Computed values

Q: What does r2SCAN give for Mg4Bi2AsPO12 (Amm2) (at 1.5 GPa)?
A: The lowest optical phonon at the zone centre (negative if imaginary) is -25.56 cm⁻¹, the mean electronic relative permittivity is 3.396 and the long-wavelength refractive index (mean over directions) is 1.843.

Q: What does PET-OMat-S (machine-learned potential) give for BaMgPd2Zn2 (P-3m1) (+0.5% biaxial strain in the (11-20) plane)?
A: The lowest optical phonon at the zone centre (negative if imaginary) is 58.44 cm⁻¹.

Task: estimate the r2SCAN+D3(BJ) result for yttrium niobate (Cmcm, orthorhombic).
Answer: lowest optical phonon at the zone centre (negative if imaginary) 103.5 cm⁻¹, mean electronic relative permittivity 3.465 and long-wavelength refractive index (mean over directions) 1.861

Q: What does r2SCAN+D3(BJ) give for selenium monosulfide (P1, triclinic) (-1.5% biaxial strain in the (010) plane) (remark: doubtful: it relaxed to a cell whose proportions differ from the given one's by over 8%)?
A: The lowest optical phonon at the zone centre (negative if imaginary) is 61.23 cm⁻¹.

Task: estimate the HSE06 result for SrThBr6 (R-3, rhombohedral).
Answer: lowest optical phonon at the zone centre (negative if imaginary) 35.56 cm⁻¹

Q: What does MACE-MPA-0 (machine-learned potential) give for IrRhZnGa (F-43m, cubic) (+1.5% biaxial strain in the (110) plane)?
A: The lowest optical phonon at the zone centre (negative if imaginary) is 144.4 cm⁻¹.

Q: What does PBEsol give for VTiCN (R3m, rhombohedral) (at 2.5 GPa)?
A: The lowest optical phonon at the zone centre (negative if imaginary) is 203.0 cm⁻¹.

Q: What does HSEsol give for platinum manganese (Pmma, orthorhombic) (remark: not the ground state; doubtful)?
A: The lowest optical phonon at the zone centre (negative if imaginary) is 52.57 cm⁻¹.

Task: estimate the HISS result for ScNi5 (F-43m, cubic) (+1.6% biaxial strain in the (111) plane).
Answer: lowest optical phonon at the zone centre (negative if imaginary) 108.8 cm⁻¹

Q: What does r2SCAN give for NiAuBi3 (P21/m, monoclinic)?
A: The lowest optical phonon at the zone centre (negative if imaginary) is 25.88 cm⁻¹.

Task: estimate the HSE06 result for In4Se5S (Pm, monoclinic) (on the lattice of Sc4Se5S).
Answer: lowest optical phonon at the zone centre (negative if imaginary) 27.84 cm⁻¹

Q: What does HSE06 give for VRhCoZn (I-4m2) (at 20 GPa)?
A: The lowest optical phonon at the zone centre (negative if imaginary) is 210.7 cm⁻¹.

Q: What does PET-OMAD-S+D3(BJ) (machine-learned potential) give for CsMgAgS2 (Cmme) (+3% biaxial strain in the (010) plane, other dimensions held)?
A: The lowest optical phonon at the zone centre (negative if imaginary) is 31.26 cm⁻¹.

Q: What does HSE06 give for In2AlBSb4 (Amm2, orthorhombic)?
A: The lowest optical phonon at the zone centre (negative if imaginary) is 38.24 cm⁻¹.

Q: What does PBEsol give for YP5 (P21/m) (-0.8% uniaxial strain along [010])?
A: The lowest optical phonon at the zone centre (negative if imaginary) is 105.7 cm⁻¹.

Q: What does PET-MAD-S 1.6+D3(BJ) (machine-learned potential) give for Mg2CdHg4S7 (R3m) (+0.5% biaxial strain in the (0001) plane)?
A: The lowest optical phonon at the zone centre (negative if imaginary) is 15.78 cm⁻¹.

Q: What does r2SCAN give for magnesium boron nitride (P4/mmm, tetragonal) (+2.4% shear strain between [110] and [001])?
A: The lowest optical phonon at the zone centre (negative if imaginary) is 155.5 cm⁻¹, the mean lattice thermal conductivity at 300 K is 16.48 W/(m K), the lattice thermal conductivity across the c axis at 300 K is 18.37 W/(m K), the lattice thermal conductivity along the c axis at 300 K is 12.68 W/(m K) and the mean lattice thermal conductivity at 300 K with a single isotope of each element is 16.98 W/(m K).

Task: estimate the r2SCAN result for Mg2ZrN2 (P-3m1, trigonal) (-2% uniaxial strain along [0001]).
Answer: lowest optical phonon at the zone centre (negative if imaginary) 171.3 cm⁻¹

Q: What does HSE06 give for SrCaLa2Cu (P4/mmm)?
A: The lowest optical phonon at the zone centre (negative if imaginary) is 42.76 cm⁻¹.

Task: estimate the PBEsol result for aluminum thiophosphate (I-4, tetragonal).
Answer: lowest optical phonon at the zone centre (negative if imaginary) 101.4 cm⁻¹, mean electronic relative permittivity 5.459, long-wavelength refractive index (mean over directions) 2.337 and birefringence (extraordinary less ordinary index) 0.037

Task: estimate the PET-OMat-S (machine-learned potential) result for Sn2GeSi (C2, monoclinic) (+1.2% uniaxial strain along [100]).
Answer: lowest optical phonon at the zone centre (negative if imaginary) 55.46 cm⁻¹

Q: What does PBEsol give for RbAgH3 (I4/mmm) (on the lattice of KAgH3)?
A: The lowest optical phonon at the zone centre (negative if imaginary) is 85.73 cm⁻¹.

Task: estimate the SevenNet-l3i5 (machine-learned potential) result for W4Nb7Mo (I4/mmm, tetragonal) (on the lattice of Ta4Nb7Mo).
Answer: lowest optical phonon at the zone centre (negative if imaginary) 60.99 cm⁻¹

Q: What does r2SCAN give for Pb3SnSe4 (Cmmm)?
A: The lowest optical phonon at the zone centre (negative if imaginary) is -39.72 cm⁻¹.